DFT results

SOGGA run on Bi2Sn3As6 in Cm, Al substituting for Sn (site 3 of 3), 1 in 9 (remark: doubtful) finished: density of states within about 0.4 eV of the Fermi level = 0.307 states/eV per atom
DFT-r2SCAN run on AlBaCaCu in R3m, neutral copper vacancy (VCu), 28 atoms per supercell finished: mean outward shift of the defect site's first shell of neighbours = 0.172 Å, largest shift of a host atom = 0.177 Å
PET-OMat-S (machine-learned potential) run on Cd4PbSn3S8 in Pmm2 finished: volume = 23.2 Å³ per atom
DFT-r2SCAN run on Cr2PdTe6 in P-31m, sheet, 2 layers finished: net moment = 0.60 μB per atom
DFT-HSE06 run on B2CS in I-42d, (110) surface, 10.2 Å film finished: theoretical band gap = 1.49 eV
DFT-PBEsol run on BrCl5Cs2Ni in I4mm finished: shear modulus (Hill average) = 6.39 GPa, Young's modulus (Hill average) = 16.25 GPa, elastic constant C11 = 22.60 GPa, elastic constant C12 = 6.07 GPa
DFT-PBEsol run on ordered Mg2Hf0.5Zr0.5Pb in P4/mmm finished: volume = 21.5 Å³ per atom
r²SCAN+D3(BJ) run on RbLiZnO2 in C2/m, (100) surface, 14.3 Å film finished: theoretical band gap = 2.06 eV
DFT-r2SCAN run on Mg3PtAu2 in P4/mmm, (101) surface, 6.0 Å film finished: density of states within about 0.2 eV of the Fermi level = 0.352 states/eV per atom
DFT-PBEsol run on AlC2SbZr4 in P-6m2, neutral zirconium on the antimony site (ZrSb), 32-atom supercell, referenced to the pure elements finished: defect formation energy = 1.81 eV
DFT-r2SCAN run on Sc5Au4In in P4/mmm, (101) surface, 13.2 Å film finished: work function = 3.65 eV
DFT-r2SCAN run on ZrNiIr in Imma finished: energy of formation = -0.68 eV per atom